Computed values

low-density amorphous InGaZnO4 (5.53 g/cm³), Ga atom (bonded to 4 O; 3.25 Å from the defect) at interstitial H (charge +1; as a hydroxyl; nearest metals Zn at 2.6 Å, In at 2.7 Å, In at 2.8 Å, Ga at 3.2 Å and Ga at 3.2 Å) by DFT-r2SCAN (remark: not checked against measurements; a learned potential made the glass; includes a lasting rearrangement of the glass; without the cell's charged background, about 0.2 eV higher per unit of positive charge; with the core hole its sign may differ) -> Ga 1s binding energy shift in the initial-state approximation, relative to the Ga mean in the pristine film 0.34 eV, Ga 1s binding energy shift in the initial-state approximation, relative to the same atom without the defect 0.23 eV
gas-phase dissociative ionization e⁻ + AlMeEt → AlMe + C2H5⁺ + 2 e⁻ by PBE0-D3(BJ)//ωB97X-D3(BJ) (remark: not checked against measurements) -> minimum energy thermochemically required for the reaction at 0 K 9.88 eV